Ga7SeN8 (space group Cm), close pair
functional: DFT-HSE06
minimum distance between the two selenium atoms: 2.626 Å

Cd4Zn4SeO7 (space group #8), near pair
functional: DFT-r2SCAN
minimum distance between the two selenium atoms: 3.465 Å

Nb9Te16Se2 (space group #1), near pair
functional: DFT-r2SCAN
minimum distance between the two selenium atoms: 3.513 Å

Hf9Se2S16 (space group C2/m), close pair
functional: HSE06+D3
minimum distance between the two selenium atoms: 3.583 Å

Cs4In2SeCl9 (space group #8), dopants far apart
functional: DFT-r2SCAN
minimum distance between the two selenium atoms: 6.459 Å